Simulation summary

(111) surface of β-PbF2, reaction Pb* + 2 F* + 2 Zn(C2H5)2(g) → Pb vacancy + Pb(C2H5)2(g) + 2 ZnF(C2H5)(g) at a top Pb atom (originally bonded to 7 F), 1.35 nm² cell; rev-vdW-DF2//r2SCAN+rVV10 (remark: r2SCAN+rVV10 missed its lab check on which materials etch; may include a rearrangement of the surface; the vacancy's form may be peculiar to r2SCAN+rVV10); ΔE_rxn per atom removed (overall reaction): 3.92 eV